Computed values

FeRh2Pt(100) slab (space group #119), film thickness 7.6 Å; DFT-LDA; total magnetic moment per atom 0.95 μ_B/atom
HfTi2SiO8 (space group #35), Bi_Ti defect (site 2 of 2), sublattice concentration 1/4; r2SCAN+rVV10 (remark: doubtful); net spin magnetic moment per cell 0.500 μ_B; maximum site-projected spin moment 0.083 μ_B
Ti6PtNiSi8 (space group #6), neutral V_Ti defect (site 2 of 6), 32-atom supercell, referenced to the pure elements; HSE06 hybrid DFT (remark: doubtful: it includes the strain energy of another functional's geometry); E_form 2.87 eV
Au (space group #229), Cr_Au defect, 6.25% Cr substitution; PBEsol+DMFT; largest long-lived d-shell local moment in the paramagnetic state 4.411 μ_B; maximum equal-time d-shell moment 4.483 μ_B
NiCd3(111) slab (space group #221), film thickness 7.1 Å; BLYP (remark: doubtful); electronic density of states near the Fermi level (within about 0.2 eV) 0.656 states/eV per atom
BaAu2GeSn (space group P4/nmm), neutral Ge vacancy, 30-atom cell; r2SCAN meta-GGA; mean outward NN displacement Δr around the defect 0.025 angstrom; maximum change in position of a host atom 0.383 angstrom
In4Sb2Te9 (space group #12); r2SCAN+D3(BJ); average nearest-neighbor distance around Sb (CN = 6) 3.049 angstrom; average nearest-neighbor distance around In (CN = 6) 3.014 angstrom
SrIrNiZn, (11-20) surface slab, ca. 8 Å thick, outermost iridium exchanged for ruthenium; DFT (PBEsol); total magnetic moment per atom 0.11 μ_B/atom
Co2V2O7 (space group #12); r2SCAN meta-GGA; enthalpy of formation -2.04 eV atom⁻¹
FeCo4 (space group I4/m), (110) surface, 4.4 Å film; HSE06 hybrid DFT (remark: doubtful: the run may have ended in a false, metastable or unconverged electronic or spin state); E_vac − EF 3.93 eV
HfTi2VO8 (space group Immm); r2SCAN meta-GGA; unit-cell parameter a 5.999 angstrom; lattice parameter b 6.550 angstrom; lattice parameter c 6.595 angstrom; calculated density 5.808 g/cm3; mean nearest-neighbour (NN) spacing 1.942 angstrom; min. internuclear distance 1.902 angstrom
NbW3Se7Te (space group P3m1), neutral Se vacancy (site 3 of 7), 48-atom cell; rVV10; electronic density of states near the Fermi level (within about 0.4 eV) 0.347 states/eV per atom
CaGeO3 (space group #148), neutral V_Ge defect, 40 atoms/cell; BLYP; net spin magnetic moment per cell 4 μ_B; maximum site-projected spin moment 0.618 μ_B
Rb2Tl3AgO2S (space group #25); DFT (PBEsol); enthalpy of formation -0.51 eV atom⁻¹
Pb2CdSnTe4(110) slab (space group #99), film thickness 12.6 Å; HSE06 hybrid DFT (remark: doubtful: it includes the strain energy of another functional's geometry); surface energy per unit area 0.12 J/m2
LiMgPtSb (space group F-43m), (110) surface, 4.6 Å film; r2SCAN meta-GGA; electronic density of states near the Fermi level (within about 0.2 eV) 0.285 states/eV per atom
LaCoC2(110) slab (space group #38), film thickness 11.8 Å; r2SCAN meta-GGA; mean nearest-neighbour (NN) spacing 1.830 angstrom; geometric slab thickness excluding atomic radii 10.48 angstrom; min. internuclear distance 1.335 angstrom
InGa3N2As2 (space group #156); HSE06 hybrid DFT (remark: doubtful: it includes the strain energy of another functional's geometry); enthalpy of formation -0.02 eV atom⁻¹
monoclinic InTaO4, La_Ta defect, sublattice concentration 1/4; r2SCAN meta-GGA; unit-cell parameter a 4.979 angstrom; lattice parameter b 5.850 angstrom; lattice parameter c 5.282 angstrom; doped-site bond distance d_avg, averaged over the 6 nearest neighbours 2.361 angstrom; change in cell volume per atom 6.052 %
Zn4SSe3 (space group #156), neutral Cu_i defect, 32 atoms/cell; HSEsol (remark: doubtful); theoretical largest energy gap near the Fermi level 1.694 eV; net spin magnetic moment per cell 0.000 μ_B; maximum site-projected spin moment 0.000 μ_B
CdPbTa2O7 (space group Imma); HSE06 hybrid DFT; calculated density 8.954 g/cm3; mean nearest-neighbour (NN) spacing 2.051 angstrom; unit-cell parameter a 7.414 angstrom; lattice parameter b 7.497 angstrom; lattice parameter c 10.59 angstrom; average nearest-neighbor distance around Pb (CN = 2) 2.459 angstrom
V7Co6, (10-11) surface slab, thickness: approx. 8 Å; r2SCAN meta-GGA (remark: doubtful: the cells may be in different spin or electronic states, so their differences needn't come from the stated change); E_vac − EF 4.45 eV
Ni3Ti-type ZrPt3(0001) slab, film thickness 6.9 Å; r2SCAN+D3(BJ)+SOC (remark: doubtful: it includes the strain energy of another functional's geometry); surface energy per unit area 2.48 J/m2
ScHfCoZn (space group P4mm); HSE06 hybrid DFT (remark: doubtful: it includes the strain energy of another functional's geometry); enthalpy of formation -0.43 eV atom⁻¹
Mn5NiS8 (space group #119), Fe_Mn defect (4-fold site), sublattice concentration 1/10; PBEsol+DMFT; largest long-lived d-shell local moment in the paramagnetic state 3.625 μ_B; maximum equal-time d-shell moment 3.794 μ_B
Pd4Ge(100) slab (space group #65), film thickness 8.0 Å; HSE06 hybrid DFT (remark: doubtful: it includes the strain energy of another functional's geometry); surface energy per unit area 1.21 J/m2
SrAgAuSiTe3Se (space group #1); PBEsol+D3(BJ) (remark: doubtful: it includes the strain energy of another functional's geometry); enthalpy of formation -0.39 eV atom⁻¹
Ta2PdC (space group #166), neutral V_Pd defect, 28-atom supercell, referenced to the pure elements; HSE06 hybrid DFT (remark: doubtful: it includes the strain energy of another functional's geometry); E_form 2.83 eV
Rb2TiF5 (space group #123), Br_F defect (2-fold site), sublattice concentration 1/20; r2SCAN meta-GGA (remark: doubtful: the cells may differ in a second way, such as a distortion that only some of them made, so their differences needn't come from the stated change); electronic density of states near the Fermi level (within about 0.4 eV) 0.075 states/eV per atom
VMo2(001) slab (space group #139), film thickness 18.4 Å; HSE06 hybrid DFT (remark: doubtful: it includes the strain energy of another functional's geometry); surface energy per unit area 4.07 J/m2
MgY3Pd2CuAl2 (space group Amm2); DFT (PBEsol); electronic density of states near the Fermi level (within about 0.2 eV) 0.633 states/eV per atom
Ta4Nb4CN3 (space group P3m1); HSE06 hybrid DFT; electronic density of states near the Fermi level (within about 0.4 eV) 0.327 states/eV per atom